First-principles data

Task: estimate the r2SCAN result for Ir5In3 (Cmmm) (remark: metallic, and in good metals electrons carry most of the heat).
Answer: K/G 2.64, longitudinal wave velocity 4.52 km s⁻¹, shear wave velocity 2.27 km s⁻¹, Debye sound velocity vD 2.54 km s⁻¹, Debye temperature 300 K and κ_min 0.79 W/mK

Q: What does r2SCAN+U give for NaTlWF6 (#163)?
A: The W local moment is 0.95 Bohr magnetons and the F local moment is 0.03 Bohr magnetons.

Q: What does HSE06 give for ilmenite NiTiO3?
A: The theoretical band gap Eg is 4.29 eV.

Task: estimate the r2SCAN result for D019 LaAl3.
Answer: closest Al–Al contact distance 2.75 Å and distance between the nearest lanthanum and aluminum atoms 3.24 Å

Q: What does r2SCAN give for Ti3Nb (I4/mmm)?
A: The R(450 nm) is 52 %, the R(550 nm) is 54 %, the R(633 nm) is 56 % and the R(650 nm) is 57 %.

Q: What does r2SCAN give for Sr5In4Ga (#123)?
A: The modulus of elasticity in shear is 20.1 GPa, the tensile modulus is 49.6 GPa, the Poisson's ratio is 0.24, the ρ_calc is 4.94 g/cm3, the K is 31.4 GPa and the elastic anisotropy (universal index) is 1.9.

Task: estimate the r2SCAN+rVV10 result for KTlGa2Br8 (#148).
Answer: 3p-projected electron count per K site in the occupied bands 6.0, K 3p-band center vs. VBM (occupied states) -11.92 eV, 6s-projected electron count per Tl site in the occupied bands 2.0, Tl 6s-band center vs. VBM (occupied states) -3.19 eV, 6p-projected electron count per Tl site in the occupied bands 0.6 and 4s-projected electron count per Ga site in the occupied bands 0.9

Q: What does r2SCAN give for TiTaMnRu (#99)?
A: The Vzz(Ti) is -0.40 ×10²¹ V/m², the asymmetry parameter of the electric field gradient at Ti is 0.00, the Ti NQCC (absolute value) is 2.41 MHz, the highest zero-field quadrupole resonance frequency of the Ti nuclei is 0.516 MHz, the Vzz(Ta) is 1.71 ×10²¹ V/m² and the asymmetry parameter of the electric field gradient at Ta is 0.00.